Simulation summary

Calculations on monoclinic Hf2TiNi2Pd2As4 in Pm with r2SCAN meta-GGA yield a 5d-projected local density of states at the Fermi level per eV per hafnium atom of 0.18, a 3d-projected local density of states at the Fermi level per eV per titanium atom of 0.47, a 3d-projected local density of states at the Fermi level per eV per nickel atom of 0.13, a 4d-projected local density of states at the Fermi level per eV per palladium atom of 0.060, a 4s-projected local density of states at the Fermi level per eV per arsenic atom of 0.004 and a 4p-projected local density of states at the Fermi level per eV per arsenic atom of 0.057.
With r2SCAN meta-GGA, we obtain for hexagonal Y6AgGe2 in P-62m a 4d-projected local density of states at the Fermi level per eV per yttrium atom of 0.57, a 4d-projected local density of states at the Fermi level per eV per silver atom of 0.036, a 4s-projected local density of states at the Fermi level per eV per germanium atom of 0.004 and a 4p-projected local density of states at the Fermi level per eV per germanium atom of 0.065.
With r2SCAN meta-GGA, we obtain for tetragonal LaPtZnAl2 in P4/nmm a 5d-projected local density of states at the Fermi level per eV per lanthanum atom of 0.89, a 4f-projected local density of states at the Fermi level per eV per lanthanum atom of 0.095, a 5d-projected local density of states at the Fermi level per eV per platinum atom of 0.26, a 3d-projected local density of states at the Fermi level per eV per zinc atom of 0.010 and a 3p-projected local density of states at the Fermi level per eV per aluminum atom of 0.51.
With r2SCAN meta-GGA, we obtain for La6Ni2Al in Immm a 5d-projected local density of states at the Fermi level per eV per lanthanum atom of 0.75, a 4f-projected local density of states at the Fermi level per eV per lanthanum atom of 0.093, a 3d-projected local density of states at the Fermi level per eV per nickel atom of 0.23 and a 3p-projected local density of states at the Fermi level per eV per aluminum atom of 0.31.